MS-B86bl run on Co₄Lu₃Y (Cm) (remark: doubtful: it includes the strain energy of another functional's geometry) finished: YCo–LuCo mixing energy (Cmcm endmembers as reference) = 3.394 meV per atom